First-principles data

With r2SCAN+rVV10, we obtain for an antiparallel bilayer of BN midway between Ab Ba and Ab Cb stacking (sites lettered from the bottom, anions in capitals) (remark: not checked against measurements) an energy relative to Ab Ba stacking of 5.41 meV per unit cell and an interlayer spacing between the facing atomic planes of 3.349 Å.